First-principles data

| formula | space group | theory | calculated band gap [eV] |
|---|---|---|---|
| MnCoS2 | P-3m1 | PBE | 0.00 |